C on O's site next to Ga on Zr's site in monoclinic ZrO2 in P21/c (in its lowest form at each charge) was studied in HSE06 (remark: not checked against measurements), where its hydrostatic strain-induced shift in formation energy for charge state q = -3 at ΔV/V = -1.5%, with EF at the valence band maximum equals 194 meV, its hydrostatic strain-induced shift in formation energy for charge state q = -3 at ΔV/V = +1.5%, with EF at the valence band maximum equals -140 meV, its ΔE_form (-2% biaxial strain, (001) plane, q = -3, EF at VBM) equals 462 meV, its ΔE_form (+2% biaxial strain, (001) plane, q = -3, EF at VBM) equals -380 meV, its ΔEf (q = -3, EF = E_VBM) at -1% strain under uniaxial stress along [100] equals 189 meV and its ΔEf (q = -3, EF = E_VBM) at +1% strain under uniaxial stress along [100] equals -186 meV.
Within HSE06, S on Si's site next to Sb on Si's site in diamond cubic Si in Fd-3m (in its lowest form at each charge) is found to have a hydrostatic strain-induced shift in formation energy for charge state q = +1 at ΔV/V = -1.5%, with EF at the valence band maximum of 94 meV, a hydrostatic strain-induced shift in formation energy for charge state q = +1 at ΔV/V = +1.5%, with EF at the valence band maximum of -95 meV, a ΔEf at -2% biaxial strain in the (001) plane, lowest-energy defect orientation, q = +1, EF = E_VBM of 220 meV, a ΔEf at +2% biaxial strain in the (001) plane, lowest-energy defect orientation, q = +1, EF = E_VBM of -18 meV, a strain-induced shift in formation energy for the lowest-energy defect orientation, uniaxial stress along [110], -1% strain, q = +1, EF = E_VBM of 61 meV and a strain-induced shift in formation energy for the lowest-energy defect orientation, uniaxial stress along [110], +1% strain, q = +1, EF = E_VBM of -50 meV.